DFT results

DFT (r2SCAN) gives Sc3ZnGa2 in Cmcm, #63 an energy of formation of -0.57 eV per atom.